Task: estimate the HISS result for a Si vacancy with added 4 H near the interface of SiO2 on 4H-SiC(11-20) (depth 2.3 Å in 4H-SiC, interface 1) (remark: one site in one model; shallow levels aren't counted).
Answer: most stable charge state from the VBM to the CBM of 4H-SiC 0.00 e